DFT (PBEsol) run on monoclinic Y5AgS4 in No. 12 finished: E_form = -1.8 eV per atom
rev-vdW-DF2 run on monoclinic TaSn2S2Se4 in No. 12 finished: E_form = -0.5 eV per atom
DFT-LDA run on monoclinic InGaS3 in No. 9 finished: E_form = -0.7 eV per atom
r²SCAN+D3(BJ) run on CsRb4Br5 in I4/mmm finished: E_form = -2.1 eV per atom